First-principles data

1. Zr3MgN4 (Pm-3m), face: (1 1 1), rich: N: r2SCAN surface energy of the lowest termination of (111) at the N-rich limit 2.06 J/m², work function of the lowest termination of (111) at the N-rich limit 3.58 eV